compound & case & theory & remark & result \\
\hline
low-cristobalite SiO$_2$(101) with 4.9 single silanol groups per square nanometre & reaction O-Mo(NMe2)3* → O-Mo(NMe2)(NMeCH2)* + HNMe2 (hydrogen transfer between ligands; following O-H* + Mo(NMe2)4 → O-Mo(NMe2)3* + HNMe2; the grafted Mo is bonded to one O of the surface), 1.63 nm² cell & transition-state theory on rev-vdW-DF2//r2SCAN+rVV10 & not checked against measurements; a spin crossing wasn't calculated & log k (base 10, s⁻¹), 100 °C -7.2; log k (base 10, s⁻¹), 200 °C -3.1; log k (base 10, s⁻¹), 300 °C -0.4; log k (base 10, s⁻¹), 400 °C 1.5 \\
Si(100)-2×1 with both atoms of every dimer capped by a single H & reaction Si-H* + Hf(NEt2)4 → Si-Hf(NEt2)3* + HNEt2 (ligand exchange on a hydrogen-ended surface), 1.18 nm² cell & transition-state theory on rev-vdW-DF2//r2SCAN+rVV10 & not checked against measurements; a lower path may exist; crowded by its periodic images & log k (base 10, s⁻¹) referenced to the adsorbed state, T = 100 °C 4.2; log k (base 10, s⁻¹) referenced to the adsorbed state, T = 200 °C 6.1; log k (base 10, s⁻¹) referenced to the adsorbed state, T = 300 °C 7.3; log k (base 10, s⁻¹) referenced to the adsorbed state, T = 400 °C 8.1 \\
otherwise bare Si(001)-2×1 with a single-atomic-layer Ge termination & reaction SiH2* → SiH* + H* (decomposition of an adsorbed fragment; the group's H moves to a surface Ge atom that is bonded to its site) bridging neighbouring atoms of two dimers in one row (Ge and Ge), 2.36 nm² cell & transition-state theory on r2SCAN+rVV10 & this method missed its lab check on barriers; the reference surface relaxed to a lower form & log k (base 10, s⁻¹), 400 °C 4.5; log k (base 10, s⁻¹), 600 °C 6.5; log k (base 10, s⁻¹), 800 °C 7.8; log k (base 10, s⁻¹), 1000 °C 8.7 \\
otherwise clean (10$\bar{1}$0)-oriented GaN surface & reaction CH3* → CH2* + H* (decomposition of an adsorbed fragment; the group's H moves to a surface N atom that is three or more bonds from its site, and its C atom bonds to a surface Ga atom that is two bonds from its site) at two bonded surface atoms (Ga-CH3 and N-H), 1.32 nm² cell & transition-state theory on r2SCAN+rVV10 & this method missed its lab check on barriers & log k (base 10, s⁻¹), 700 °C 1.0; log k (base 10, s⁻¹), 900 °C 3.0; log k (base 10, s⁻¹), 1100 °C 4.3 \\